First-principles data

At the Boltzmann equation in r²SCAN+rVV10 level, cubic Mn₃VS₄ [Pm3̄m] (temperature: 300) shows a r2SCAN BTE mode-averaged phonon linewidth normalized by frequency at 300 K of 2.80 % and a wave-like tunneling fraction of the lattice thermal conductivity at 300 K from the Boltzmann transport equation with r2SCAN of 3.00 %.

According to Boltzmann transport at a constant relaxation time (r²SCAN's bands fitted to HSE06's, with spin-orbit coupling), Cu3HgZn2GaSiTe8 [P222] (temperature: 600, bands: hse06, doping: 19) has a Seebeck coefficient at 600 K and an electron concentration of 10¹⁹ cm⁻³ in the constant relaxation time approximation of -195 μV/K, an electron inertial (conductivity) effective mass at 600 K for n = 10¹⁹ cm⁻³ of 0.22 m0, an n-type complexity factor Nv*K* at 600 K and n = 10¹⁹ cm⁻³ of 0.9, a (S²σ)_max for electron doping (CRTA, τ = 10 fs, T = 600 K) of 6.2 μW/(cm K²), a doping-optimised n-type power factor along the most favourable axis at 600 K for a 10 fs scattering time of 6.6 μW/(cm K²) and a peak σS² along the most favorable axis relative to σS² along the least favorable axis at equal n-type doping (600 K) of 1.1.

According to r²SCAN with the gap of G0W0 from r²SCAN, with independent particles, TlSbO2 [Pbcm] (gap: G0W0, wavelength: 248, period: 100, width: 30, height: 150) has a film refractive index at 248 nm of 3.19 and an imaginary part of the film's refractive index at 248 nm of 0.86.

According to r²SCAN+rVV10, rhombohedral ZnSiAs₂ (zinc silicon arsenide) [R3m] has a magnetization M of 0.0 μB per atom.

According to r²SCAN+U, rhombohedral VSi(BO₃)₂ [R3̄] has a K0 of 192 GPa.

At the r²SCAN level, a rhombohedral ZnPtO₃(112̄0) slab [R3c] shows a valence band maximum below the vacuum level of 5.9 eV.

According to r²SCAN, rhombohedral BeGa₂O₄ [R3̄] (remark: without LO-TO splitting) has a maximum zone-center phonon frequency (no LO-TO splitting) of 844 cm-1.

At the PBEsol level, rhombohedral W₂OsC [R3̄m] shows a G of 183 GPa and an E of 467 GPa.

According to Boltzmann equation in r²SCAN, tetragonal Cu₂ZnTiTe₄ [P4̄2m] (temperature: 300) has an average κL at 300 K (BTE, r2SCAN) of 5.04 W/m·K, a lattice thermal conductivity along the least conductive direction at 300 K (BTE, r2SCAN) of 5.03 W/m·K, a ratio of maximum to minimum directional lattice thermal conductivity at 300 K from the Boltzmann transport equation with the r2SCAN functional of 1.01, a r2SCAN BTE mode-averaged phonon linewidth normalized by frequency at 300 K of 1.00 % and a wave-like tunneling fraction of the lattice thermal conductivity at 300 K from the Boltzmann transport equation with r2SCAN of 0.86 %.

At the HSE06 level, LaAlN2 [Pna21] shows a calculated smallest direct gap of 2.97 eV and a calculated band gap including spin-orbit coupling of 2.87 eV.

At the r²SCAN+rVV10 level, a tetragonal InSn₂Br₅(103) slab [I4/mcm] shows a surface formation energy of 0.2 J/m^2.

According to r²SCAN+rVV10, Mg2HfN2 [R-3m] has a cell volume per atom of 13 Å³ per atom.

At the r²SCAN+rVV10 level, tetragonal Hf₂Co₂SnTe [P4̄m2] shows a G of 90 GPa and an E of 225 GPa.

At the r²SCAN level, orthorhombic VMnCo₄Ge₂ [Amm2] (nonmagnetic calculation) shows a cell volume per atom of 11 Å³ per atom.

At the r²SCAN+rVV10 level, Tl2SrTiS4 [P21212] shows a magnetization M of 0.0 μB per atom.

According to r²SCAN, monoclinic SrLa₂C₆ [P2₁/c] (temperature: 300) has a largest principal value of the r2SCAN BTE lattice thermal conductivity tensor at 300 K of 3.67 W/m·K, a mean κ_lat at 300 K with no phonon–isotope scattering (r2SCAN phonon BTE) of 3.21 W/m·K, a four-phonon scattering fraction for heat-carrying modes at 300 K from the Boltzmann transport equation with r2SCAN of 17.2 %, a thermal-conductivity-weighted median phonon mean free path at 300 K from r2SCAN BTE calculations of 27.2 nm, a phononic thermal conductivity κph parallel to the crystallographic a axis at 300 K from the BTE at the r2SCAN level of 3.66 W/m·K and a phonon thermal conductivity along b at 300 K from r²SCAN Boltzmann transport calculations of 2.50 W/m·K.

According to r²SCAN, tetragonal Ag₆MoSiO₈ [I4₁/amd] has a cell volume per atom of 14 Å³ per atom.

At the r²SCAN level, tetragonal NaCuIn₂Te₄ [I4̄2m] shows a ΔEf of -0.5 eV per atom.

At the r²SCAN level, rhombohedral Ta₂IrC [R3̄m] shows a K0 of 292 GPa.

At the HSE06 level, orthorhombic K₃LiGeO₄ [Pbca] shows a calculated band gap of 4.8 eV.

According to HSE06, triclinic CaCrP₂O₇ [P1̄] has a HSE06 BTE mean free path Λ50 at 50% thermal conductivity accumulation at 600 K of 6.8 nm and a 4ph share of the total scattering rate of heat-carrying phonons at 600 K (HSE06 phonon BTE) of 27.6 %.

At the r²SCAN+U level, Bi4TaV3O16 [C2] shows a magnetization M of 0.0 μB per atom.

According to r²SCAN+rVV10, monoclinic Au₂TeI₆ [C2/c] has a magnetization M of 0.0 μB per atom.

According to Boltzmann equation in r²SCAN+U, LaCrO3 [Pnma] (temperature: 600) (remark: without scattering by spins) has a r2SCAN+U direction-averaged lattice thermal conductivity κL at 600 K of 3.20 W/m·K, a lattice thermal conductivity along the least conductive direction at 600 K (BTE, r2SCAN+U) of 2.74 W/m·K and a lattice thermal conductivity anisotropy κ_max/κ_min at 600 K (r2SCAN+U, BTE) of 1.26.